Compound, Functional, Energy relative to the starting structure [eV]
"InP: InP with 2 C and 2 O added, and 1 In and 1 P removed, in charge state −2, structure ef2d87", r2SCAN meta-GGA, -3.77
"GaN: GaN with 1 O added, and 1 Ga and 1 N removed, in charge state −1, structure 303b6c", PBEsol, -1.12
"SiO2: α-quartz with 1 F, 1 N and 3 H added, in charge state −1, structure 873466", r2SCAN meta-GGA, -1.35
"AlN: AlN with 1 C, 1 Si and 2 H added, and 1 Al and 1 N removed, structure f61af8", PBEsol, -0.04
"Si: silicon with 1 F, 3 Si and 1 H added, in charge state +2, structure 421228", r2SCAN meta-GGA, -0.27
"TiN: the TiN(001) surface with 2 Al added and 1 N removed, structure 03ae83", PBEsol, 1.08
"HfO2: polar orthorhombic HfO2 with 1 Si added, and 1 Hf and 2 O removed, in charge state +2, structure cfdceb", r2SCAN meta-GGA, -0.87
"ZrO2: monoclinic ZrO2 with 1 N and 3 H added, and 2 O removed, in charge state +2, structure 2f5448", PBEsol, -0.62
"MgO: MgO with 1 C, 1 O and 3 H added, and 1 Mg removed, in charge state +1, structure d65815", PBEsol, 0.27
"In2O3: In2O3 with 1 F and 2 H added, structure 25fe9a", PBEsol, -0.23
"SiC: 4H-SiC with 3 C, 1 P and 1 H added, and 1 Si removed, in charge state +1, structure b07de2", PBEsol, 0.47
"WSe2: monolayer WSe2 with 2 Nb added, and 1 Se and 2 W removed, structure d4ef4f", PBEsol, -3.74